We ran PBEsol on Al3 Rh1 (P6_3/mmc, no. 194) and found that its density of states within about 0.2 eV of the Fermi level is 0.212 states/eV per atom, its shear modulus (Hill average) is 56.53 GPa, its Young's modulus (Hill average) is 150.1 GPa, its elastic constant C11 is 235.3 GPa, its elastic constant C12 is 163.3 GPa and its elastic constant C13 is 48.24 GPa.
When Fe1 Pd6 Ru1 (P4/mmm, no. 123) is calculated with TM, the density of states within about 0.2 eV of the Fermi level is 1.386 states/eV per atom, the spin polarisation near the Fermi level is -23.07 % and the largest spin moment on one atom is 3.284 μB.
We ran PBEsol on Ru1 Si2 Ti2 (P4/mbm, no. 127) (-2.4% axial strain in the [100] direction) and found that its density of states within about 0.2 eV of the Fermi level is 0.601 states/eV per atom, its energy relative to the unstrained cell is 6.437 meV/atom and its uniaxial stress, positive in tension is -5.854 GPa.
We ran LAK on ZrTaGaC (P-3m1) and found that its density of states within about 0.2 eV of the Fermi level is 0.287 states/eV per atom.